Compound & Space group & Method & Electron effective mass m$_{e}$* at 2° from a [m_e] & Electron effective mass at 2° from the normal to the ab plane [m_e] \\
\hline
Tl$_{4}$Ni$_{7}$P$_{6}$O$_{24}$ & Cm & r2SCAN+U & 2.3 & 10 \\